AlN [P63mc], wurtzite structure, in tension along [10-11], other stresses relaxed
functional: RPBE
remark: not checked against measurements
critical engineering strain εc at peak tensile stress: 19.7 %

TaAl3 [I4/mmm], D022 structure, in tension along [001], other stresses relaxed
functional: r²SCAN
remark: not checked against measurements; in r2SCAN an instability sets in before the peak
critical engineering strain εc at peak tensile stress: 25 %